DFT results

HSE gives V6O in #162 (cell parameters taken from Ti6O) a calculated band gap of 0.00 eV.
MACE-MPA-0 (machine-learned potential) gives CoPt12Pd3 in #123 (remark: without LO-TO splitting) a maximum zone-center phonon frequency (no LO-TO splitting) of 191 1/cm.
HSEsol+SOC gives Cs2ZnSi in #63 a calculated lowest direct band-gap energy E_dir of 0.920 eV and a hole eff. mass (directional harmonic avg.) of 0.656 mₑ.
LAK gives TiF3Cl in #221 (remark: doubtful: the run may have ended in a false, metastable or unconverged electronic or spin state) a total magnetic moment per atom of 0.09 μ_B/atom.
HSE predicts that Sr4PbSeI2 in #10 (cell parameters taken from Ba4PbSeI2) has a calculated band gap of 0.26 eV.
GGA-PBEsol predicts that Sc2FeAlC in #123 (under 3 GPa pressure) has a calculated band gap of 0.00 eV.
GGA-PBEsol predicts that lanthanum yttrium oxide (LaYO3) in #187 (-1.6% equibiaxial strain in (0001)) has a hole eff. mass (directional harmonic avg.) of 1.549 mₑ, an E_strain of 7.089 meV/atom and a half-trace of the in-plane stress tensor (compression negative) of -3.466 GPa.
QSGW gives CdHfSi2O7 in C2 a calculated lowest direct band-gap energy E_dir of 7.389 eV and a median energy of optical transitions of 14.71 eV.
GGA-PBEsol predicts that beta-Mg2P2O7 in C2/m has a strong-absorption onset (α = 10 μm⁻¹) of 7.350 eV, an optical reflectivity at a wavelength of 589 nm of 6.847 %, a n at 589 nm of 1.709, a 589 nm extinction coefficient of 0.000, a n at 193 nm of 1.965 and a 193 nm extinction coefficient of 0.036. Experimentally, Mg2P2O7 (monoclinic, P21/c) has a refractive index of 1.604 (at 589 nm, anisotropic crystal).
GGA-PBEsol gives Fe2Mn in #63 a bulk modulus of 318 GPa.
rev-vdW-DF2 predicts that In3BN3Sb in P3m1 has a volume per atom of 16.7 A^3/atom.
r²SCAN predicts that ordered Ge0.8125Si0.1875 in #160 has a heat of formation of 0.01 eV per atom.